r²SCAN predicts that CsLa₂CuTe₄ (Cmcm) has a calculated Eg (direct) of 1.06 eV.

HSE06 gives K₂SnBr₆ (Pnnm) a calculated Eg (direct) of 3.08 eV.

r2SCAN+D4 gives HgF₂ (P3̄m1) an enthalpy of formation of -1.5 eV per atom. Measurements on HgF2 (cubic, Fm-3m) find a formation enthalpy of -422.6 kJ/mol (298 K).

r2SCAN+DMFT on the frontier bands at 600 K with U = 5.9 eV and J = 0.59 eV, paramagnetic gives Ti₂O₃ (C2/c) (u: 5.9, j: 0.59, bands: r2scan, kelvin: 600) a paramagnetic gap from DMFT on the frontier bands of 0.0 eV, a long-time local moment mz (frontier-band DMFT, PM phase) of 0.3 μB and an instantaneous on-site magnetic moment along a single axis from dynamical mean-field theory applied to the frontier bands of 1 μB. Measurements on Ti2O3 (R-3c) find a band gap of 0.1 eV.

r2SCAN+U fit to orders, Monte Carlo gives Ga₃MoO₆ (R3̄) (transition: Néel) a T_N (fit to magnetic configurations) of 672 K.

HSE06 predicts that KCrTe (P4/nmm) has a calculated band-gap energy of 1.1 eV.

r2SCAN+rVV10 predicts that BaAuBi (F4̄3m) has a net spin moment of 0.0 μ_B/atom.

r2SCAN+U gives AgMn₂F₅ (Imm2) a volume per atom of 13 A^3/atom.

r²SCAN predicts that GdNiZnGa₃ (Cmcm) has a mass density of 8.11 g/cm3, a ΔE vs. competing phases of 12 meV/atom, a cohesive energy Ec of 3.64 eV per atom and a total DOS at the Fermi energy of 0.25 per eV per atom.

r²SCAN predicts that ThVB₄ (Cmmm) has a maximum local moment m_max of 0.99 μB, a magnetisation μ0M of 0.00 T, an unsigned degree of spin polarisation at EF of 0.0 % and an energy by which FM order is favored over the best competing order of -58 meV per magnetic atom.

r2SCAN+rVV10 predicts that NaNi₃GeS₂ (R3̄m) (remark: the magnetic order is undecided) has a net spin moment of 0.0 μ_B/atom.

r2SCAN+rVV10 gives orthorhombic CuGeO3 (Pmma) an enthalpy of formation of -1.4 eV per atom.

r²SCAN gives CaBi₂S₄ (R3̄m) an enthalpy of formation of -1.0 eV per atom.

r2SCAN+U predicts that Ba₂FeReO₆ (I4/mmm) has a mass density of 7.59 g/cm3, a ΔE vs. competing phases of -32 meV/atom and a total DOS at the Fermi energy of 0.28 per eV per atom.

HSE06 predicts that CaLu₂HfO₆ (Pc) has a calculated band-gap energy of 6.5 eV.

r2SCAN+rVV10 predicts that CsRb4Br5 (Cmcm) has a mass density of 3.39 g/cm3, a ΔE vs. competing phases of 33 meV/atom and a cohesive energy Ec of 3.12 eV per atom.